When tetragonal Rb2TcIBr5 [I4mm] is calculated with r²SCAN + spin-orbit coupling, the magnetic anisotropy constant is -0.35 MJ/m³ and the magnetic anisotropy energy is -0.65 meV per magnetic atom.
We ran r²SCAN + spin-orbit coupling on L21 Fe2TiSn and found that its magnetic anisotropy constant is 0.42 MJ/m³ and its magnetic anisotropy energy is 0.076 meV per magnetic atom.
When VMnRu4Si2 [R-3m] is calculated with r²SCAN + spin-orbit coupling, the magnetic anisotropy constant is 0.18 MJ/m³, the magnetic anisotropy energy is 0.11 meV per magnetic atom, the magnetic anisotropy field is 1.0 T, the magnetic hardness parameter is 1.07 and the bound on the energy product is 38 kJ/m³.
We ran r²SCAN + spin-orbit coupling on orthorhombic chromium sulfide bromide [Pmmn] and found that its magnetic anisotropy constant is 0.020 MJ/m³ and its magnetic anisotropy energy is 0.0084 meV per magnetic atom.
We ran r²SCAN + spin-orbit coupling on CaLa2MgFe [P4/mmm] and found that its magnetic anisotropy constant is -0.29 MJ/m³ and its magnetic anisotropy energy is -0.28 meV per magnetic atom.
When orthorhombic Sc5NbCo6 [Immm] is calculated with r²SCAN + spin-orbit coupling, the magnetic anisotropy constant is 0.0082 MJ/m³ and the magnetic anisotropy energy is 0.0016 meV per magnetic atom.
When tetragonal Ba3FeSbO7 [I4mm] is calculated with r²SCAN + spin-orbit coupling, the magnetic anisotropy constant is 0.014 MJ/m³ and the magnetic anisotropy energy is 0.015 meV per magnetic atom.
We ran r²SCAN + spin-orbit coupling on MoFe14Al [Cmmm] and found that its magnetic anisotropy constant is 0.37 MJ/m³, its magnetic anisotropy energy is 0.032 meV per magnetic atom, its magnetic anisotropy field is 0.44 T, its magnetic hardness parameter is 0.33 and its bound on the energy product is 582 kJ/m³.
When tetragonal YNiRh4Ga2 [P4/mmm] is calculated with r²SCAN + spin-orbit coupling, the magnetic anisotropy constant is 0.080 MJ/m³ and the magnetic anisotropy energy is 0.059 meV per magnetic atom.
When tetragonal Sc2CoInC [P4/mmm] is calculated with r²SCAN + spin-orbit coupling, the magnetic anisotropy constant is 0.074 MJ/m³ and the magnetic anisotropy energy is 0.037 meV per magnetic atom.
We ran r²SCAN + spin-orbit coupling on rhombohedral NiMnS3 [R-3] and found that its magnetic anisotropy constant is 0.020 MJ/m³ and its magnetic anisotropy energy is 0.0049 meV per magnetic atom.
When trigonal Fe5Sn [P-3m1] is calculated with r²SCAN + spin-orbit coupling, the magnetic anisotropy constant is 1.37 MJ/m³, the magnetic anisotropy energy is 0.14 meV per magnetic atom, the magnetic anisotropy field is 1.8 T, the magnetic hardness parameter is 0.68 and the bound on the energy product is 750 kJ/m³.
When orthorhombic RuOF2 [Pca21] is calculated with r²SCAN + spin-orbit coupling, the magnetic anisotropy constant is 1.56 MJ/m³ and the magnetic anisotropy energy is 0.44 meV per magnetic atom.
We ran r²SCAN + spin-orbit coupling on Fe4Pd5Pt [P4/mmm] and found that its magnetic anisotropy constant is -0.51 MJ/m³ and its magnetic anisotropy energy is -0.11 meV per magnetic atom.
We ran r²SCAN + spin-orbit coupling on triclinic C22H28MnN4O6 [P-1] and found that its magnetic anisotropy constant is 0.0065 MJ/m³ and its magnetic anisotropy energy is 0.021 meV per magnetic atom.
We ran r²SCAN + spin-orbit coupling on MgZr4Co5 [P4/mmm] and found that its magnetic anisotropy constant is 0.0086 MJ/m³ and its magnetic anisotropy energy is 0.0017 meV per magnetic atom.